Simulation summary

formula  space group  system  theory  remark  result
In-Zn-O in the amorphous phase (In:Zn at. ratio 1:2)  -  metal atom (of those within 4 Å) whose 1s level changes most at interstitial H (charge +1)  HSE06 on r²SCAN geometries  such values missed their lab check; a learned potential made the glass; some sites aren't minima in HSE06; some sites include a lasting rearrangement of the glass  mean absolute ⁶⁷Zn quadrupolar coupling constant C_Q over 21 sites where that atom is Zn 23.8 MHz; lowest absolute value of C_Q(⁶⁷Zn) across 21 Zn-occupied sites 8.5 MHz; 21-site maximum of the magnitude of C_Q = eQV_zz/h for Zn-67 where the atom in question is Zn 52.2 MHz; 1σ width of the distribution of zinc-67 quadrupolar coupling (C_Q) magnitudes over 21 Zn sites 10.0 MHz; mean magnitude of the nuclear quadrupole coupling constant C_Q of ⁶⁷Zn over the 17 sites bonded to 4 O 22.5 MHz; mean magnitude of the nuclear quadrupole coupling constant C_Q of ⁶⁷Zn over the 3 sites bonded to 5 O 22.2 MHz
wurtzite aluminium nitride  P63mc  As_Al defect, total magnetic moment 1 μB for q = -3 and 0 μB for q = -4  HISS  one charge is never the lowest (negative U); an unsure charge correction; such barriers missed their lab check, and real ones can be far lower  classical electron trapping barrier from configuration-coordinate potential energy curves, defect charge -3 before capture 0.04 eV; non-radiative electron-capture barrier by Marcus theory, starting from charge state -3 0.04 eV
HfZrO4  Pc  Cr on Hf's site, polar orthorhombic phase, Hf and Zr in alternate (001) planes, charge 0, spin 1, about C1 symmetry, nucleus: Cr with 6 O at 1.79 to 2.15 Å, part of the defect and with the most spin  HSE06  transition-metal guests' couplings missed their lab check; the orbital term is left out, and may be large  weakest principal component of the chromium-53 hyperfine interaction 5.59 MHz; ⁵³Cr A-tensor principal component of second-largest magnitude 39.8 MHz; ⁵³Cr A-tensor principal component of largest magnitude 40.6 MHz; core-polarization contribution to the ⁵³Cr isotropic hyperfine constant 59.5 MHz
amorphous Ga2O3  -  O atom (bonded to 3 Ga at 1.87 to 1.92 Å), pristine, quenched model 6  LAK on r²SCAN geometries  such values missed their lab check; a learned potential made the glass  ¹⁷O quadrupolar coupling constant C_Q 5.81 MHz
thermal ALD of CuAl2 on Al/Cu-terminated θ-CuAl2(101) from Cu(dmap)2, then Al(CH3)2Cl, then H2  -  doses: 10 Pa for 2 s then 100 Pa for 10 s then 100 Pa for 10 s, with 5 s purges, dmap: 1-dimethylamino-2-propoxide  a mean-field microkinetic model on rev-vdW-DF2 (worse than guessing on published processes)  this model missed its lab check; the precursor already loosens a ligand as it lands; the model has no sink for the precursor's carbon, so any that stays limits growth; saturation is unsure, as dense layers rebuild the surface; no growth of CuAl2, with solid C favoured; that may be false, as this functional puts deposition too far uphill; not yet steady  net GPC (Al, 100 °C) -0.022 atoms/nm²; net GPC (Cu, 100 °C) 0.030 atoms/nm²
adsorption system BH2OC(CF3)(CHC(CF3)(O)) on iridium (111)  -  -  optB88-vdW//rev-vdW-DF2  the same calculation in rev-vdW-DF2 missed its lab check on binding energies; a bond is so stretched that an adsorbate may be little more than its pieces; a lower, chelated state may have been missed; some starts fell apart, so it may be short-lived  G_ads (harmonic), 10 Pa, 200 °C -0.77 eV; G_ads (harmonic), 10 Pa, 300 °C -0.46 eV; G_ads (harmonic), 10 Pa, 400 °C -0.15 eV
OH-terminated amorphous InGaZnO4 (6.9 OH nm⁻²)  -  band of the bend of OH bonded to Ga and In (mixed with the Si-O stretch of O bonded to Ga and Si; the higher in wavenumber of 2 such; one mode per cell) at the reacting site after the step O-SiH2(NHtBu)* + H2O → O-SiH2(OH)* + tBuNH2 (earlier: SiH2(NHtBu)2 binds at O-H and loses NHtBu as tBuNH2), cell area 1.2 nm²  GGA-PBEsol  such values missed their lab check in r2SCAN+rVV10; one small patch, and a learned potential made the glass; the product may have lower forms  harmonic frequency ω 955 1/cm
bare (0001)-oriented ruthenium surface  -  W atom (bonded to 4 N, and to Ru of the surface) of intact adsorbed W(NtBu)2(NMe2)2, surface coverage 0.63 nm⁻²  r²SCAN on r²SCAN+rVV10 geometries  partly dissociated, with a bond stretched by over 18%; at best metastable, as a reacted form is lower  W Bader charge (ground state) 1.91 e; final-state partial charge on W from Bader analysis, including the charge of the core hole 1.50 e; change in adsorbate Bader electron population from the ground state to the core-hole state (overestimates electron transfer) 1.11
zinc-blende GaAs  F-43m  Zr on Ga's site, net spin 0 μB at charge +1 and 1 μB at charge 0  DD-r²SCAN  such barriers missed their lab check, and real ones can be far lower  classical electron trapping barrier from configuration-coordinate potential energy curves, defect charge +1 before capture 0.15 eV; non-radiative electron-capture barrier by Marcus theory, starting from charge state +1 0.14 eV
alpha-Al2O3  R-3c  Cl on O's site next to Zr on Al's site, charge +1, spin 1/2, about C1 symmetry, nucleus: Zr with 5 O at 2.01 to 2.27 Å and 1 Cl at 2.39 Å, part of the defect and with the most spin  PBEsol on HSE06 geometries  -  Voronoi spin population of the atom 0.636 electrons
polar orthorhombic (Pca21) Hf0.75Zr0.25O2 with Ga on 6.25% of the cation sites and compensating vacancies on 1.56% of the O sites  -  stress-free, one quasi-random Hf23Zr7Ga2O63 cell, uniform polarization reversal through the tetragonal structure  r²SCAN+rVV10  not checked against measurements; the tetragonal structure is distorted  ferroelectric switching barrier 51.6 meV per formula unit; ΔE(reversed − initial), same dopant site occupancy 34.7 meV per formula unit; spontaneous polarization Ps (half the switched charge along c) 45.6 μC/cm2
a-CaMgSi2O6  -  reaction Si-O + HF → Si-F + H-O of one molecule with one Si-O bond, at one 1.91 Å bond picked for a low product, with the attacked Si bonded to 5 O, and the leaving O to 2 Si and 1 Mg at angles of 93° and 138° to the bond, before the molecule comes  r²SCAN+rVV10  a learned potential made the glass  Bader effective charge of the Si being attacked 3.25 e; Bader charge of the leaving oxygen -1.64 e
diffusion of the Al self-interstitial along the coincidence interface of RuAl(110) with Si-terminated 3C-SiC(111)  -  commensurate 13:20 interface supercell, rotated 16.1°, SiC strained 0.8%/-1.3%  RPBE  the same calculation in r2SCAN missed its lab check; an idealized interface; the defect's lowest form includes an antisite, and might come apart; a path might leave an antisite behind  barrier height for diffusive migration along [001] 2.38 eV; barrier height for diffusive migration along [1-10] 2.38 eV; minimum migration barrier over directions, relative to the bulk value 2.00 eV; migration barrier in the easiest direction minus the bulk's, plus the segregation energy -1.22 eV
monoclinic hafnium dioxide  -  N_O-N_O associate, 3-fold Hf-coordinated O site (mean distance 2.08 Å) and 3-fold Hf-coordinated O site (mean distance 2.08 Å), total magnetic moment 1 μB for q = +1 and 0 μB for q = 0  r²SCAN  it has rearranged away from the named sites; one charge is never the lowest (negative U); this method missed its lab check  trap level Et − Ev (+/0) 2.17 eV; trap depth Ec − Et (+/0) 2.42 eV
an α-In2Se3-type monolayer of AlGaTe3 (Te-Al-Te-Ga-Te from the bottom)  -  the polar form is the one with its fourfold metal below, in the reversed form with its fourfold metal above, on the polar form's lattice  r²SCAN  not checked against measurements; the polar form is unstable  electrostatic potential difference (top vacuum minus bottom vacuum) 1.253 V
one N atom on suspended monolayer hexagonal BN with a tetravacancy of one B and its three bonded neighbours  -  at the landing position  RPBE-D3(0) on r²SCAN+rVV10 geometries  bonds of the sheet break open  net spin magnetic moment μs 1 Bohr magnetons